Computed values

With PBE, we obtain for SiO₂ (silica) (I4₁/amd) a structural energy difference relative to the Fddd form of 224.5 meV per atom.